First-principles data

Al(dmap)(CH3) adsorbed on Al/Ni-terminated NiAl(110), dmap: 1-dimethylamino-2-propoxide by rev-vdW-DF2 -> C-O bond length within the adsorbate 1.44 Å, Al-N bond length within the adsorbate 2.16 Å, longest C-N bond length within the adsorbate 1.49 Å
H interstitial in amorphous In-Ga-O (In:Ga = 3:1), averaged over sites by HSE06 + transition-state theory with r2SCAN prefactors (remark: a learned potential made the glass; not checked against measurements) -> log10 of the lowest-barrier hop's rate per second (charge +1, the proton moves to another O, at 100 °C) 6.8, log10 of the lowest-barrier hop's rate per second (charge +1, the proton moves to another O, at 250 °C) 8.3, log10 of the lowest-barrier hop's rate per second (charge +1, the proton moves to another O, at 400 °C) 9.3
gas-phase dissociation Te(OMe)2 → Te(OMe) + OCH3 by CCSD(T)//ωB97X-D3(BJ) (remark: not checked against measurements) -> bond dissociation energy at 0 K 2.45 eV
the reactant complex of the gas-phase ligand exchange Ru(C2H5)Cp(CO)2 + AlH3 → RuHCp(CO)2 + AlH2(C2H5), singlet by ωB97X-D3(BJ) -> Ru-C distance (bond that the reaction breaks) 2.13 Å, Ru-C Mayer bond order (bond that the reaction breaks) 0.91, Al-H distance (bond that the reaction breaks) 1.60 Å, Al-H Mayer bond order (bond that the reaction breaks) 0.95, Ru-H distance (bond that the reaction forms) 4.33 Å, Ru-H Mayer bond order (bond that the reaction forms) 0.00
Mo adatom on Cl-precovered Mo(321) (7.2 Cl/nm²), supercell area of 1.11 nm² by rev-vdW-DF2 (remark: this method missed its lab check on clean surfaces) -> formation energy (against Mo(s)) 0.54 eV, change in adsorption energy from the clean surface (positive if weaker) 0.01 eV
amorphous In-Ga-Zn oxide (In:Ga:Zn = 1:3:6), Ga atom (bonded to 5 O at 1.82 to 2.06 Å), defect-free, quenched sample 4 by LAK on r2SCAN geometries (remark: such values missed their lab check; a learned potential made the glass) -> quadrupole coupling C_Q of ⁷¹Ga -11.1 MHz
bare (111) face of platinum, reaction HfCp2Me2 → C12H15Hf* + H* (by C-H scission; HfCp2Me2 = bis(cyclopentadienyl)dimethylhafnium), surface cell area 1.07 nm² by RPBE//r2SCAN+rVV10 (remark: r2SCAN+rVV10 missed its lab check on barriers; its electronic state is in doubt) -> transition-state energy (relative to the separated reactants) 1.31 eV
gas-phase protolysis WH2Cp2 + N2H4 → WH2(NH2NH)Cp + CpH by ωB97X-D3(BJ) -> W-C distance (reacting bond in the first reactant) 2.22 Å, W-C Mayer bond order (reacting bond in the first reactant) 2.46, Hirshfeld charge on the W in the first reactant 0.17 e, H-N distance (reacting bond in the second reactant) 1.02 Å, H-N Mayer bond order (reacting bond in the second reactant) 0.99
surface reaction SiBrCl_ads → SiCl_ads + Br_ads on C54-type TiSi2(131) terminated by both Si and Ti atoms (axis convention a < b < c) by harmonic transition-state theory on r2SCAN+rVV10//rev-vdW-DF2 (remark: the same calculation in rev-vdW-DF2 missed its lab check on barriers; further bonds break past the saddle) -> log10 of the forward rate constant in s⁻¹ (200 °C) 12.1, log10 of the forward rate constant in s⁻¹ (300 °C) 12.1, log10 of the forward rate constant in s⁻¹ (400 °C) 12.1, log10 of the backward rate constant in s⁻¹ (300 °C, per site at unit coverages) 10.3
gas-phase dissociative electron attachment e⁻ + RuCpMe → RuCp⁻ + CH3 by r2SCAN-D4//ωB97X-D3(BJ) (remark: not checked against measurements; a ground state's spin is unsure) -> thermochemical threshold energy at 0 K 2.21 eV
electron-attachment-induced cleavage of vapor-phase VOBr into neutral VO and the atomic bromine anion by r2SCAN-D4//ωB97X-D3(BJ) (remark: not checked against measurements) -> thermochemical threshold energy at 0 K 0.35 eV
splitting of surface-bound SiIOC(CH3)(CHC(CH3)(O)) into surface-bound SiOC(CH3)(CHC(CH3)(O)) and one I adatom on the CsCl-type RuSi(110) slab terminated by Ru and Si by RPBE//rev-vdW-DF2 (remark: not checked against measurements) -> reaction energy (each species adsorbed separately) -0.32 eV
gaseous [LiI]2, name: lithium iodide dimer by ωB97X-D3(BJ) -> zero-point energy 0.116 eV
β-Si3N4 (No. 176), tin atom occupying a silicon lattice site, charge 0, atom: N with 2 Si at 1.70 Å and 1 Sn at 1.97 Å, 2.0 Å from the defect by HSE06 ΔSCF on r2SCAN geometries (remark: such values missed their lab check) -> core-level N 1s binding-energy shift (relative to the same site in the perfect crystal) -0.31 eV, core-level N 1s binding-energy shift (relative to the mean over N's sites in the perfect crystal) -0.21 eV
near-interfacial H_i defect in an a-Al2O3/a-InGa3Zn2O8 stack, 1.3 Å from interface 2 in a-InGa3Zn2O8, bonded to 1 O for q = +1 and to 1 Ga + 1 In for q = -1 by HSE06 (remark: one site in one model; one charge is only metastable; the glass itself may hold the carrier; not converged with the cell's size; its depth differs with its charge; this method missed its lab check) -> transition level above valence band of amorphous InGa3Zn2O8 (+1/-1) 3.81 eV, transition level below conduction band of amorphous InGa3Zn2O8 (+1/-1) -0.95 eV, transition level above valence band of amorphous Al2O3 (+1/-1) 3.43 eV, transition level below conduction band of amorphous Al2O3 (+1/-1) 2.01 eV
cubic AlSb, arsenic atom occupying an antimony lattice site, electrically neutral by r2SCAN + T-matrix and Boltzmann transport (remark: this method missed its lab check) -> threshold defect concentration (lowering the lattice thermal conductivity at 300 K by 10%) 9.8e+18 cm⁻³, threshold defect concentration (lowering the lattice thermal conductivity at 300 K by 50%) 2.1e+20 cm⁻³
an isolated pair of neutral Re and Pt atoms, lowest electronic state found by scalar-relativistic r2SCAN -> energy of the next electron configuration found above the lowest (1.8 Å apart) 0.36 eV, energy of the next electron configuration found above the lowest (2 Å apart) 0.82 eV
4H-SiC, phosphorus atom occupying a carbon lattice site next to a carbon vacancy, most stable geometry for each charge state by DD-r2SCAN (remark: its two charges lie on unlike sites or axes; not checked against measurements) -> transition level above valence band (+2/+1) 1.20 eV, pressure coefficient of the transition level's height above the valence band (+2/+1) -5 meV/GPa, pressure coefficient of the transition level's depth below the conduction band (+2/+1) 8 meV/GPa
CH3 on the Al-terminated (100) surface of RuAl by detailed balance with unit sticking on optB88-vdW//rev-vdW-DF2 (remark: the same calculation in rev-vdW-DF2 missed its lab check on binding energies) -> log10 of the desorption rate constant in s⁻¹ (200 °C) -8.7, log10 of the desorption rate constant in s⁻¹ (300 °C) -4.5, log10 of the desorption rate constant in s⁻¹ (400 °C) -1.6
amorphous Ga-Zn mixed oxide with a molar Ga-to-Zn ratio of 1:1, Ga atom (neighbours O at 1.83, 1.83, 1.86 and 1.87 Å; nearest metal Zn at 3.12 Å; 4.72 Å from the defect) at an O vacancy (charge +1; the missing O was bonded to 2 Ga and 2 Zn; nearest metals Ga at 1.9 Å, Zn at 1.9 Å, Zn at 2.5 Å, Zn at 3.0 Å and Ga at 3.1 Å) by LAK on r2SCAN geometries (remark: a learned potential made the glass; this form is never the stable one in HSE06) -> net s spin on the atom (in its PAW sphere) 0.007 electrons, net p spin on the atom (in its PAW sphere) 0.006 electrons, net d spin on the atom (in its PAW sphere) 0.001 electrons
CuAl2 (I4/mcm), off-center H on Cu's site by RPBE + defect scattering theory (remark: not checked against measurements) -> residual resistivity in the dilute limit (averaged over directions) 3.56 μΩ cm per at.%
m-HfO2(001) on a-SiO2, O atom (bonded to 1 H at 0.96 Å and 2 Hf at 2.09 to 2.11 Å; bonded to the added H; 0.3 Å into the monoclinic HfO2 from the interface) at interstitial H (charge +1; 0.4 Å into the amorphous SiO2 from the interface) in a stack by r2SCAN ΔSCF on HSE06 geometries (remark: atoms' shifts narrowly missed their lab check; one small model of the interface) -> core-level O 1s binding-energy shift (relative to the same atom without the defect) 2.84 eV
regular Ga-O bond near the interface of Al2O3 on GaN(0001), 0.1 Å into the amorphous Al2O3 from interface 1, the Ga face, (0001), of GaN against Al2O3, total charge 0, reaction: Ga-O + H2 → Ga-H + H-O by r2SCAN+rVV10 (remark: one path at one site in one model; not checked against measurements) -> energy of the initial state relative to the neutral site alone and H2 in the gas 0.74 eV, energy of the transition state relative to the neutral site alone and H2 in the gas 1.63 eV, energy of the final state relative to the neutral site alone and H2 in the gas 1.40 eV
gas-phase reaction Ti(NMe2)3(O2CH) → TiH(NMe2)3 + CO2 by PBE0-D3(BJ) (remark: not checked against measurements) -> activation enthalpy at 298 K (one step) 167.7 kJ/mol, activation entropy at 298 K and 1 bar (one step) 3 J/(mol K)